amorphous SiO2 surface bearing 4.1 OH groups per nm², tricarbonyl(2,3-dimethylbutadiene)ruthenium adsorbed on a full inhibitor layer of acetic acid (bound by AcOH + OH* → C2H3O2* + H2O; 3.4 per nm²), less one molecule per cell,, 1.45 nm² supercell by transition-state theory on HSE06-D3(BJ)//r2SCAN+rVV10 (remark: not checked against measurements; one patch of a glass that a learned potential made; the slab has a lower form; with estimated vibrations) => Arrhenius activation energy of molecular desorption (250 °C) 0.64 eV, log10 of the rate constant of molecular desorption in s⁻¹ (150 °C) 10.7, log10 of the rate constant of molecular desorption in s⁻¹ (250 °C) 12.2